MnTa2O6 in Pbcn | r²SCAN+U | net magnetization: 0.00 μB per atom